a mean-field microkinetic model on rev-vdW-DF2 (worse than guessing on published processes) predicts that thermal Mo ALD on Mo(110) with Mo((CH3)3CN)2(N(CH3)2)2 as the precursor and then B2H6 as the co-reactant (doses: 10 Pa for 2 s then 100 Pa for 10 s, with 5 s purges) (remark: this model missed its lab check; the model has no sink for the precursor's carbon, so any that stays limits growth; saturation is unsure, as dense layers rebuild the surface; no growth of Mo, with solid BN favoured; that may be false, as this functional puts deposition too far uphill; not yet steady) has a net growth per cycle (GPC) of Mo at 100 °C of 0.00 atoms/nm².